First-principles data

Au4Pd3 (Immm) by r2SCAN+rVV10 -> G 44 GPa, modulus of elasticity 121 GPa
Er3Te2Tl (Immm) by r2SCAN+rVV10 -> G 36 GPa, modulus of elasticity 91 GPa